Computed values

1. Gd$_{3}$NbO$_{7}$ (space group Pnma): DFT-r2SCAN mean phonon frequency ⟨ω⟩ for Gd atoms 131 cm^-1, mean phonon frequency ⟨ω⟩ for Nb atoms 257 cm^-1, mean phonon frequency ⟨ω⟩ for O atoms 401 cm^-1
2. Ba$_{3}$Ga$_{2}$Ge$_{4}$O$_{14}$ (space group P321), electron transport: r2SCAN + SOC Seebeck coefficient at 600 K and a carrier concentration of 1e+18 cm⁻³ -458 μV K⁻¹, Seebeck coefficient at 600 K and a carrier concentration of 1e+19 cm⁻³ -264 μV K⁻¹, Seebeck coefficient at 600 K and a carrier concentration of 1e+20 cm⁻³ -101 μV K⁻¹